DFT results

## YGe2 (Fddd, No. 70)
r2SCAN+SOC results
mean density of states in a window of roughly ±0.4 eV centred on EF: 0.340 states/eV per atom

## Pd2CuIn4 (R-3m), neutral Cu-on-Pd antisite, 28-atom cell
r2SCAN+SOC results
mean density of states in a window of roughly ±0.4 eV centred on EF: 0.408 states/eV per atom

## Ag3Cu (P4/nmm, No. 129), Au at the Cu position (Au(Cu)), with 12.5% gold
r²SCAN results
mean density of states in a window of roughly ±0.4 eV centred on EF: 0.284 states/eV per atom

## Sc3Ir3Ge2Si (P31m, No. 157)
optB86b-vdW results
mean density of states in a window of roughly ±0.4 eV centred on EF: 0.345 states/eV per atom

## Hf6NO (R-3, No. 148), P at the N position (P(N)), substituted fraction x = 1/4
r2SCAN+SOC results
mean density of states in a window of roughly ±0.4 eV centred on EF: 0.456 states/eV per atom

## SrCaRh2Ge2 (P4mm, No. 99), Cd at the Ca position (Cd(Ca)), substituted fraction x = 1/4
r²SCAN results
mean density of states in a window of roughly ±0.4 eV centred on EF: 0.495 states/eV per atom

## Nb5Te4 (I4/m), Cd substituting for Nb (12-fold site), 1 in 15
r²SCAN results
mean density of states in a window of roughly ±0.4 eV centred on EF: 0.647 states/eV per atom

## BaSrMg2Si2 (P4mm), neutral Si vacancy (site 1 of 2), 24-atom cell
PBEsol results
mean density of states in a window of roughly ±0.4 eV centred on EF: 0.400 states/eV per atom